low quartz (SiO2), F_O-F_O complex, charge -1, spin 1/2, about C1 symmetry, nucleus: O with 2 Si at 1.60 to 1.61 Å, 3.31 Å from the atom with the most spin by r²SCAN on HSE06 geometries (remark: this charge is never the stable one; in a test radical the isotropic part was over 25% off the all-electron value) -> isotropic ¹⁷O hyperfine coupling a -27.9 MHz, axial ¹⁷O hyperfine coupling b (A∥ = a + 2b) -2.27 MHz